First-principles data

According to r2SCAN, Cs2PtCl2Br2 [Pmm2] (-3% biaxial strain in the (001) plane) has a volume of 38.3 Å³ per atom.